CaSnTa<sub>2</sub>O<sub>7</sub> (Imma) by LDA (remark: doubtful: it includes the strain energy of another functional's geometry) => energy of mixing from Ca2Ta2O7 and Sn2Ta2O7 in the Fd-3m structure -5.481 meV/atom